We ran HSE06 hybrid DFT on Ba1 Ca2 O1 P2 Sr1 (I4mm, no. 107) and found that its calculated band gap is 1.49 eV.
We ran vdW-DF on Ca2La2O2S3 (C2/m) and found that its calculated band gap is 2.28 eV.